Simulation summary

crystal  system  theory  remark  potential energy change at 0.8 fs [eV]  potential energy change at 5 fs [eV]  potential energy change at 9.2 fs [eV]  potential energy change at 13.5 fs [eV]  potential energy change at 16.2 fs [eV]  potential energy change at 20.2 fs [eV]
α-quartz SiO2(0001) with 9.7 geminal silanols per nm², after 6.3 exchanges per nm² of OH for F  one impact of a neutral 50 eV Ar atom, incident along the normal, on a line that passes 0.42 Å from F at the top and 1.70 Å from H 0.1 Å below the top, slab at 0 K, depths below the host's highest atom, negative above it  r2SCAN molecular dynamics  the total energy wasn't well conserved; one trajectory, not a mean  -0.01  0.13  1.91  11.74  17.69  16.01